At the RPBE//rev-vdW-DF2 level, the elementary step acac* + NH3* -> Hacac* + NH2* on the Mo(321) surface (Hacac: acetylacetone (enol), acac: acetylacetonate) shows an activation barrier from the separately adsorbed reactants of 1.07 eV.
According to ωB97M-V//ωB97X-D3(BJ), the gas-phase dissociative electron attachment e⁻ + SiH2FI → SiHFI⁻ + H (remark: not checked against measurements) has a thermochemical threshold energy at 0 K of 1.41 eV.
At the HSE06+rVV10 on r²SCAN+rVV10 geometries level, Sc adatom on free-standing 1L 1H-WS2 with one V_W point defect (where it lands, in a periodic sheet of 80 atoms) shows a highest filled level relative to the vacuum (on the atom's side) of -6.03 eV and a lowest empty level relative to the vacuum (on the atom's side) of -5.38 eV.
At the r²SCAN level, a free-standing [0001] nanowire (d = 1.24 nm) of osmium (Os) in P63/mmc (37 atoms per repeat) (remark: magnetic here, unlike the bulk, perhaps spuriously) shows a mean change in bond length on relaxing from the ideal cut of -1.5 % and a largest distance between nuclei across the wire of 10.7 Å.
According to ωB97M-V//r²SCAN+rVV10, the reaction O-H* + Hf(OiPr)4 → O-Hf(OiPr)3* + iPrOH (Hf(OiPr)4 = tetraisopropoxohafnium) at a full inhibitor layer of bis(dimethylamino)dimethylsilane (bound by SiMe2(NMe2)2 + H* → SiC4H12N* + C2H7N; 2.1 per nm²) on amorphous SiO2 with 4.1 OH per nm² (1.45 nm² cell) (remark: not checked against measurements; one patch of a glass that a learned potential made; the slab has a lower form) has a reaction energy (from the separated reactants to the adsorbed products) of -1.28 eV.
At the B3LYP-D4/C-PCM level, HF2⁻-induced splitting of Si(NH2)3-NHSi(CH3)3 (SiCN model cluster) at its Si–N bond under aqueous conditions (3 further explicit waters, etchant at 1 mol/L, associative path) (remark: this method missed its lab check; probably overstates the barrier, as another protonated group would leave first; ωB97M-V's Si-N barriers are far below those from measured etch rates) shows a Gibbs energy rise at 25 °C (between the two points that set ωB97M-V's barrier) of 39.3 kJ/mol.
According to GGA-PBEsol, a rutile-type TiO2–GeO2 superlattice with (100) interfaces (2 and 2 cation planes in turn, stress-free, space group Pmn21) (remark: not checked against measurements) has a lowest zone-center optical phonon (24-atom cell, no LO-TO splitting) of 95 cm-1 and a highest zone-center optical phonon (24-atom cell, no LO-TO splitting) of 803 cm-1.
According to r²SCAN, ruthenium monoaluminide (RuAl) in Pm-3m (in tension along [110], other stresses relaxed) (remark: run without spin, though a magnetic state lies lower at the highest stress) has a strain energy (at 1% tensile strain) of 1.2 meV/atom, a strain energy (at 2.5% tensile strain) of 7.5 meV/atom, a strain energy (at 5% tensile strain) of 28.8 meV/atom, a strain energy (at 7.5% tensile strain) of 62.1 meV/atom, a strain energy (at 10% tensile strain) of 105.6 meV/atom and a strain energy (at 12.5% tensile strain) of 158.0 meV/atom.
At the HSE level, wz-GaN with Sc on 25% of all cation sites, added plane by plane to adjacent (0001) layers (stress-free, Ga36Sc12N48 cell) (remark: this method missed its lab check) shows a calculated band gap (counting any defect levels) of 3.4 eV.
At the HSE06 on r²SCAN geometries level, an O atom (bonded to 1 In, 1 Ga and 1 Zn at 1.86 to 2.09 Å) in amorphous InGaZnO4 with a low mass density of 4.75 g cm⁻³ (defect-free, quenched sample 8) (remark: such values missed their lab check; a learned potential made the glass) shows a quadrupole coupling C_Q of ¹⁷O of 5.34 MHz.
At the r²SCAN+rVV10 level, w-GaN with Mg at 18.8% of the metal sites and charge-balancing vacancies at 6.25% of the N sites (stress-free, one quasi-random Ga39Mg9N45 cell) (remark: not checked against measurements) shows a longitudinal sound speed along c at open circuit of 7.65 km/s.
According to scalar-relativistic r²SCAN, a pair of neutral Zr and Nb atoms in vacuum (lowest electronic state found, spin-unrestricted) has an expectation value of S² (0.7 Å apart) of 0.75, an expectation value of S² (0.8 Å apart) of 0.75, an expectation value of S² (0.9 Å apart) of 0.76, an expectation value of S² (1 Å apart) of 0.76, an expectation value of S² (1.1 Å apart) of 0.75 and an expectation value of S² (1.2 Å apart) of 0.75.